r2SCAN+rVV10 predicts that polar orthorhombic (Pca21) HfO2 with Y on 6.25% of the cation sites and compensating vacancies on 1.56% of the O sites (clamped to the polar phase's (001) plane at +2% biaxial strain, in its own lowest orientation, one quasi-random Hf30Y2O63 cell) (remark: not checked against measurements) has a ΔE vs. polar Pca21 film of -15.8 meV per formula unit.
HSE gives substitutional P on the Si site with added H near the SiO₂/4H-SiC{0001} interface (3.2 Å inside 4H-SiC from interface 1, SiO₂/4H-SiC on the (0001) Si face) (remark: one site in one model) a total spin magnetic moment (q = 0) of 0.00 μ_B.